First-principles data

At the DFT (PBEsol) level, trigonal Cd₃SSeTe [P3m1, trigonal] shows a mean atomic volume of 28.8 Å³/atom.
According to DFT (PBEsol), hexagonal Lu₄SnN₂S [P-6m2, hexagonal] has a density of states N(E) averaged over approximately E_F ± 0.2 eV of 0.279 states/eV per atom, a Voigt–Reuss–Hill shear modulus of 84.97 GPa, a Young's modulus (Voigt–Reuss–Hill average) of 207.4 GPa, an elastic modulus C11 of 230.1 GPa, an elastic modulus C12 of 64.43 GPa and an elastic modulus C13 of 70.58 GPa.
At the DFT (PBEsol) level, alpha-CaF₂ (uniaxial ε_[110] = +2%, ε_⊥ = 0) shows a ΔE vs. the undeformed cell of 2.215 meV atom⁻¹ and an axial stress under uniaxial loading (tensile positive) of 2.617 GPa.
According to r2SCAN meta-GGA, cubic LiLaPtSn [F-43m, cubic] has a mean atomic volume of 20.9 Å³/atom.
At the PET-OMat-S (machine-learned potential) level, orthorhombic ordered Cd₀.₅Hg₀.₅S₀.₂₅Se₀.₅Te₀.₂₅ [Amm2, orthorhombic] shows a formation enthalpy of -0.35 eV atom⁻¹.
At the HSE06 hybrid DFT level, tetragonal Mg₂Y₂ZnAu₃ [I4mm, tetragonal] shows a mean atomic volume of 20.6 Å³/atom.
According to optB88-vdW, cubic Hf₂RuAu [Fm-3m, cubic] has a bulk modulus of 170 GPa.
At the r2SCAN meta-GGA level, tetragonal Co₂Ni₃Ag [P4/mmm, tetragonal] (ε_biax = -1.5% in the (001) plane) shows a density of states N(E) averaged over approximately E_F ± 0.2 eV of 0.833 states/eV per atom, a near-E_F spin polarization of -68.71 %, a highest spin magnetic moment among all atomic sites of 2.051 μB, a ΔE vs. the undeformed cell of 4.088 meV atom⁻¹ and a ⟨σ_∥⟩ (tension positive) of -3.556 GPa.
According to WC, B2 TiCu [Pm-3m, cubic] (using the TiRu cell parameters) has a calculated band gap of 0.00 eV.
At the HSE06 hybrid DFT level, cubic TiIrCdAl [F-43m, cubic] shows a calculated band gap of 0.66 eV.
According to PBEsol+DMFT, triclinic WCoPtNi [P-1, triclinic] has a highest long-lived on-site d-electron moment in the paramagnetic (PM) phase of 0.248 μB, a maximum instantaneous local moment of a d shell of 1.484 μB and a QP mass enhancement of 1.216.
According to PET-OMat-S (machine-learned potential), cubic Sc₃FeO [Pm-3m, cubic] (ε_biax = -0.5% in the (111) plane) (remark: without LO-TO splitting) has a highest-frequency Γ mode without LO–TO splitting of 447 1/cm.